Computed values

With r2SCAN+U+rVV10 shifted to the HSE06 gap, we obtain for NaLiCoCl4 (space group C2) a long-wavelength refractive-index anisotropy of 0.031 and a birefringence Δn at 589 nm of 0.031.